First-principles data

DFT (r2SCAN) gives CuRh6Sc5 (space group No. 71) a bare plasma frequency ω_pl of 4.33 eV, an RMS Fermi velocity of 6.24 ×10⁵ m/s, a figure of merit ρ_0λ of 17.0 ×10⁻¹⁶ Ω m², a lowest plasma frequency ω_p of 4.01 eV, an ω_p,max of 4.52 eV and a resistivity × MFP along the best axis of 15.7 ×10⁻¹⁶ Ω m².
DFT (r2SCAN) gives Co13Ni3 (space group No. 38) a bare plasma frequency ω_pl of 6.27 eV, an RMS Fermi velocity of 4.72 ×10⁵ m/s, a figure of merit ρ_0λ of 8.62 ×10⁻¹⁶ Ω m², a lowest plasma frequency ω_p of 6.16 eV, an ω_p,max of 6.34 eV and a resistivity × MFP along the best axis of 6.92 ×10⁻¹⁶ Ω m².
DFT (r2SCAN) gives AsTa (space group No. 187) a bare plasma frequency ω_pl of 1.94 eV, an RMS Fermi velocity of 4.23 ×10⁵ m/s, a figure of merit ρ_0λ of 61.5 ×10⁻¹⁶ Ω m², a lowest plasma frequency ω_p of 1.68 eV, an ω_p,max of 2.37 eV and a resistivity × MFP along the best axis of 43.6 ×10⁻¹⁶ Ω m².
r²SCAN+rVV10 predicts that CaMnC (space group P4/nmm) has a bare plasma frequency ω_pl of 2.30 eV, an RMS Fermi velocity of 3.72 ×10⁵ m/s, a figure of merit ρ_0λ of 35.6 ×10⁻¹⁶ Ω m², a lowest plasma frequency ω_p of 0.72 eV, an ω_p,max of 2.77 eV and a resistivity × MFP along the best axis of 24.7 ×10⁻¹⁶ Ω m².
r²SCAN+rVV10 gives AsNpTe (space group No. 11) a bare plasma frequency ω_pl of 2.08 eV, an RMS Fermi velocity of 3.99 ×10⁵ m/s, a figure of merit ρ_0λ of 51.9 ×10⁻¹⁶ Ω m², a lowest plasma frequency ω_p of 0.96 eV, an ω_p,max of 2.71 eV and a resistivity × MFP along the best axis of 36.3 ×10⁻¹⁶ Ω m².
DFT (r2SCAN) predicts that Ir3Zn7 (space group No. 12) has a bare plasma frequency ω_pl of 4.86 eV, an RMS Fermi velocity of 6.85 ×10⁵ m/s, a figure of merit ρ_0λ of 15.3 ×10⁻¹⁶ Ω m², a lowest plasma frequency ω_p of 3.85 eV, an ω_p,max of 5.50 eV and a resistivity × MFP along the best axis of 12.2 ×10⁻¹⁶ Ω m².
DFT (r2SCAN) gives ScRuB4 (space group Pbam) a bare plasma frequency ω_pl of 3.03 eV, an RMS Fermi velocity of 4.65 ×10⁵ m/s, a figure of merit ρ_0λ of 26.5 ×10⁻¹⁶ Ω m², a lowest plasma frequency ω_p of 2.85 eV, an ω_p,max of 3.17 eV and a resistivity × MFP along the best axis of 24.1 ×10⁻¹⁶ Ω m².
DFT (r2SCAN) gives Sb2TiZr3 (space group No. 71) a bare plasma frequency ω_pl of 2.18 eV, an RMS Fermi velocity of 3.38 ×10⁵ m/s, a figure of merit ρ_0λ of 38.7 ×10⁻¹⁶ Ω m², a lowest plasma frequency ω_p of 2.10 eV, an ω_p,max of 2.27 eV and a resistivity × MFP along the best axis of 38.2 ×10⁻¹⁶ Ω m².
DFT (r2SCAN) predicts that Sc2Se4Zr (space group No. 12) has a bare plasma frequency ω_pl of 1.15 eV, an RMS Fermi velocity of 2.77 ×10⁵ m/s, a figure of merit ρ_0λ of 105 ×10⁻¹⁶ Ω m², a lowest plasma frequency ω_p of 1.06 eV, an ω_p,max of 1.29 eV and a resistivity × MFP along the best axis of 84.9 ×10⁻¹⁶ Ω m².
DFT (r2SCAN) predicts that CuInMnNi (space group No. 216) has a bare plasma frequency ω_pl of 6.87 eV, an RMS Fermi velocity of 7.77 ×10⁵ m/s, a figure of merit ρ_0λ of 8.68 ×10⁻¹⁶ Ω m² and a current spin polarization of 48 %.
DFT (r2SCAN) predicts that B6Ir8PdZn (space group No. 47) has a bare plasma frequency ω_pl of 5.26 eV, an RMS Fermi velocity of 5.65 ×10⁵ m/s, a figure of merit ρ_0λ of 10.7 ×10⁻¹⁶ Ω m², a lowest plasma frequency ω_p of 2.40 eV, an ω_p,max of 6.40 eV and a resistivity × MFP along the best axis of 7.43 ×10⁻¹⁶ Ω m².
DFT (r2SCAN) predicts that CuFeGe4 (space group No. 140) has a bare plasma frequency ω_pl of 2.48 eV, an RMS Fermi velocity of 2.96 ×10⁵ m/s, a figure of merit ρ_0λ of 28.2 ×10⁻¹⁶ Ω m², a lowest plasma frequency ω_p of 2.47 eV, an ω_p,max of 2.51 eV and a resistivity × MFP along the best axis of 26.5 ×10⁻¹⁶ Ω m².